Calculated properties

When YSc5Ga6O18 [P3, no. 143] is calculated with DFT (r2SCAN), the enthalpy of mixing ΔH_mix from the P63cm end members YGaO3 and ScGaO3 is 2.224 meV per atom.